Q: What does HSE06 give for La3 Mg1 N1 in Pmmm?
A: The D(E) averaged from about 0.2 eV below to about 0.2 eV above E_F is 0.800 states/eV per atom.

Q: What does LDA give for Cd1 Cu2 Mg1 O4 in Cmmm (remark: doubtful: it includes the strain energy of another functional's geometry)?
A: The enthalpy of formation is -1.4 eV/atom.

Task: estimate the MS2 result for Cs2SiH6 in Fm-3m (+2% uniaxial strain along [001]) (remark: doubtful).
Answer: hole effective mass (harmonic mean over directions) 2.098 m0

Task: estimate the MACE-MPA-0 (machine-learned potential) result for C1 Ga1 Sc2 Y1 in P4/mmm.
Answer: second-order elastic constant C44 63.87 GPa, Voigt-Reuss-Hill Poisson ratio ν_VRH 0.190, isotropic aggregate V_P 6.549 km/s, speed of sound (shear waves, polycrystal) 4.051 km/s and Debye temperature Θ_D from the average sound velocity 494.2 K

Q: What does r²SCAN give for C15 UIr2?
A: The net magnetic moment μ is 0.7 Bohr magnetons per atom.

Task: estimate the r2SCAN+rVV10 result for HfNbSnS6 in R3.
Answer: D(E) averaged from about 0.2 eV below to about 0.2 eV above E_F 0.232 states/eV per atom, modulus of rigidity (Hill average) 24.14 GPa, Young's modulus (Voigt–Reuss–Hill average) 59.22 GPa, second-order elastic constant C11 131.2 GPa, second-order elastic constant C12 31.12 GPa and second-order elastic constant C13 9.90 GPa

Q: What does MACE-MPA-0 (machine-learned potential) give for TaNi6As in P4/mmm?
A: The modulus of rigidity (Hill average) is 67.29 GPa, the Young's modulus (Voigt–Reuss–Hill average) is 180.0 GPa, the second-order elastic constant C11 is 261.6 GPa, the second-order elastic constant C12 is 147.9 GPa, the second-order elastic constant C13 is 147.2 GPa and the second-order elastic constant C33 is 255.4 GPa.

Task: estimate the SevenNet-0 (machine-learned potential) result for B1 Sb2 Sc4 in I4/mmm (-1% biaxial strain in the (100) plane).
Answer: cell volume per atom 22 Å^3/atom

Task: estimate the GFN1-xTB (tight binding) result for Cu7 Ni1 in I4/mmm (remark: without LO-TO splitting).
Answer: highest-frequency Γ mode without LO–TO splitting 147 cm⁻¹

Task: estimate the HSE06 result for Ge1 O1 Pt1 in Pca21 (remark: doubtful: it includes the strain energy of another functional's geometry).
Answer: enthalpy of formation -0.9 eV/atom

Task: estimate the GGA-PBEsol result for La1 Lu1 O3 in P3m1 (-1.5% uniaxial strain along [11-20]).
Answer: a 3.775 Å, c 5.882 Å, density 8.407 g/cm³, average nearest-neighbor distance ⟨d_NN⟩ 2.267 Å, shortest bond length from O to its first coordination sphere 2.145 Å and maximum first-shell O–neighbour separation r_max 3.122 Å

Q: What does RS-DDH give for Rb2LiAuH6 in I4/mmm (+1% uniaxial strain along [100])?
A: The calculated smallest valence-to-conduction band gap at the same k-point is 4.704 eV.

Task: estimate the MACE-MPA-0 (machine-learned potential) result for TiWRu3Co3 in P-4m2 (+1% biaxial strain in the (100) plane).
Answer: cell volume per atom 13 Å^3/atom

Q: What does r²SCAN give for Au1 Ni2 in P-3m1 (on the lattice of Rh2Au) (remark: doubtful)?
A: The net magnetic moment μ is 0.5 Bohr magnetons per atom.

Task: estimate the LDA (VWN) result for Hf3 Si2 Te2 Zr1 in P3m1.
Answer: D(E) averaged from about 0.2 eV below to about 0.2 eV above E_F 0.262 states/eV per atom

Q: What does r2SCAN+D3(BJ) give for InSe in P63/mmc (started as wurtzite)?
A: The density is 5.357 g/cm³, the average nearest-neighbor distance ⟨d_NN⟩ is 2.846 Å, the a is 4.930 Å, the c is 5.709 Å and the shortest In nearest-neighbor distance is 2.846 Å.
Experimentally, InSe (phase not stated) has a density of 5.55 g/cm³.

Task: estimate the optB88-vdW result for C14H18Ag2Cl4P2 in C2/m (remark: doubtful: it includes the strain energy of another functional's geometry).
Answer: enthalpy of formation -0.1 eV/atom

Q: What does r²SCAN give for Mg1 Ni1 Zr1 in P-62m?
A: The enthalpy of formation is -0.2 eV/atom.

Q: What does PET-MAD-S 1.6 (machine-learned potential) give for Ge4SeTe3 in Cm?
A: The lowest zone-center optical phonon frequency (negative if imaginary) is 61.42 cm⁻¹.

Task: estimate the GGA-PBEsol result for Ge7 Pt1 Se1 Te7 in Cm.
Answer: cell volume per atom 24 Å^3/atom

Task: estimate the SevenNet-l3i5 (machine-learned potential) result for Ta2Ni3PdAu2 in Ibam (Ibam order with 25% unlike pairs) (remark: doubtful: it relaxed to a cell whose proportions differ from the given one's by over 8%).
Answer: cell volume per atom 15 Å^3/atom

Task: estimate the r²SCAN result for Al2 Lu1 Pt2 in P4/nmm (on the lattice of LaPt2Al2) (remark: doubtful).
Answer: D(E) averaged from about 0.2 eV below to about 0.2 eV above E_F 0.635 states/eV per atom

Q: What does r2SCAN+D3(BJ)-ATM give for C2N2O6S2 in C2/c (at 4.5 GPa) (remark: doubtful)?
A: The hole effective mass (harmonic mean over directions) is 5.344 m0.

Q: What does GGA-PBEsol give for In1 O6 Sc2 Ti1 in R3?
A: The cell volume per atom is 12 Å^3/atom.

Task: estimate the optB88-vdW result for Pt5 W1 in P4/mmm.
Answer: enthalpy of formation -0.1 eV/atom

Task: estimate the PET-OMat-S (machine-learned potential) result for W1 Zn7 in I4/mmm.
Answer: lowest zone-center optical phonon frequency (negative if imaginary) 93.31 cm⁻¹

Task: estimate the HSE06 result for Hg3 Mg1 S1 Te3 in Amm2.
Answer: enthalpy of formation -0.4 eV/atom

Task: estimate the SCAN result for Nb5 P6 Ta1 in Amm2 (-2% biaxial strain in the (100) plane).
Answer: D(E) averaged from about 0.4 eV below to about 0.4 eV above E_F 0.246 states/eV per atom

Q: What does HSE06 give for Ga2 In3 N5 in I4/mmm?
A: The density is 8.073 g/cm³, the average nearest-neighbor distance ⟨d_NN⟩ is 2.185 Å, the a is 3.190 Å, the c is 22.39 Å and the mean bond length between the In site and its 6 nearest neighbours is 2.264 Å.

Q: What does r²SCAN give for Ag2 Cu3 Ru4 in Imm2 (at 4 GPa)?
A: The D(E) averaged from about 0.2 eV below to about 0.2 eV above E_F is 0.881 states/eV per atom.

Task: estimate the HSE06+D3 result for Hf3 Pt1 S2 Se6 in P2/m (-0.5% uniaxial strain along [010]).
Answer: cell volume per atom 24 Å^3/atom

Q: What does r²SCAN give for Lu4 Sb3 Se1 in Pmm2?
A: The D(E) averaged from about 0.2 eV below to about 0.2 eV above E_F is 0.308 states/eV per atom.